First-principles data

Calculations on Rb4K2Fe2O5 (Cm, monoclinic) with r²SCAN yield a maximum local spin moment of 3.398 μB.

Calculations on CrNbCN (R3m, rhombohedral) with HSE03 yield a maximum local spin moment of 2.409 μB.

Calculations on a (010) slab of SrCuMnTe3 (P2_1/m, monoclinic) (4.1 Å thin film) with r²SCAN yield a maximum local spin moment of 4.275 μB.

Calculations on NiCN2 (Cmcm, orthorhombic) with PBEsol yield a maximum local spin moment of 1.140 μB.

Calculations on KFeMo2O8 (P-3, trigonal) with PBEsol yield a maximum local spin moment of 3.883 μB.

Calculations on a (100) slab of RbCrI3 (C2/m, monoclinic) (13.6 Å thin film) with r²SCAN yield a maximum local spin moment of 3.863 μB.

With HSE06, we obtain for a free-standing 2D crystal of MnSnSe4 (P2/m, monoclinic) (N = 2 layers) a maximum local spin moment of 3.760 μB.

Calculations on a manganese-on-gallium substitution in GaSb-I (on 1 of 16 sublattice sites) with MS0 yield a maximum local spin moment of 4.073 μB.

With BLYP, we obtain for Ba3HfFe2O9 (P-3m1) (remark: doubtful: the moment doesn't fit the electron count, so bands are partly filled on this k-mesh) a maximum local spin moment of 3.126 μB.

With r²SCAN, we obtain for MoVTe4 (P-3m1, trigonal) a maximum local spin moment of 1.245 μB.

With optB86b-vdW, we obtain for CaCoF5 (C2/c, monoclinic) (remark: not the ground state) a maximum local spin moment of 3.113 μB.

Calculations on VSn2O6 (C2/m, monoclinic) with r²SCAN+SOC yield a maximum local spin moment of 1.023 μB and a highest atom-resolved orbital moment m_L in absolute value of 0.018 μB.

Calculations on a cadmium-on-antimony substitution in α-Cs3Sb2Cl9 (P-3m1, trigonal) (dopant: Cd, 25%) with DD-r²SCANH yield a maximum local spin moment of 0.176 μB.

With PBEsol, we obtain for a (100) slab of Pb2FeTaO6 (I4/m, tetragonal) (11.2 Å thin film) (remark: not the ground state) a maximum local spin moment of 3.757 μB.

Calculations on PbMn2Br6 (C2/m, monoclinic) with LDA yield a maximum local spin moment of 4.738 μB.

With PBEsol, we obtain for the (100) surface of RhPd3 (I4/mmm) (7.7 Å film) a maximum local spin moment of 0.000 μB.